First-principles data

[r2SCAN meta-GGA] Co7Ni2 in P-31m, (11-20) surface, 8.5 Å film: total magnetic moment per atom = 1.61 μB/atom
[r2SCAN meta-GGA] Li14Mn2O9 in P-3: total magnetic moment per atom = 0.40 μB/atom
[DFT (PBEsol)] Fe4Pt2Pd3(100) slab in C2/m, film 8.0 angstroms in thickness: total magnetic moment per atom = 1.56 μB/atom
[HSE06 hybrid DFT] CeRh2Ge2(100) slab in I4/mmm, film 6.2 angstroms in thickness: total magnetic moment per atom = 0.24 μB/atom
[WC] MgCoO3 in R-3: total magnetic moment per atom = 0.20 μB/atom
[HSE06 hybrid DFT] Fe3Ga2, (10-11) film, about 8 Å thick, with Ru for the outermost Fe: total magnetic moment per atom = 1.44 μB/atom
[r2SCAN meta-GGA] CrAl8(001) slab in I4/mmm, film 3.9 angstroms in thickness: total magnetic moment per atom = 0.46 μB/atom
[WC] ScRuCo2C in P4/mmm: total magnetic moment per atom = 0.18 μB/atom
[DFT (PBEsol)] Ti5Co4Al(110) slab in P4/mmm, film 4.1 angstroms in thickness: total magnetic moment per atom = 0.00 μB/atom
[DFT-LDA] CoPt in I4_1/amd: total magnetic moment per atom = 1.03 μB/atom; vs experiment: CoPt (tetragonal, P4/mmm): saturation moment per atom = 1.18 μB
[r2SCAN meta-GGA] RbNdS2(11-20) slab in R-3m, film 4.1 angstroms in thickness: total magnetic moment per atom = 0.75 μB/atom
[rVV10] NbCr2Se6 in C2/m: total magnetic moment per atom = 0.57 μB/atom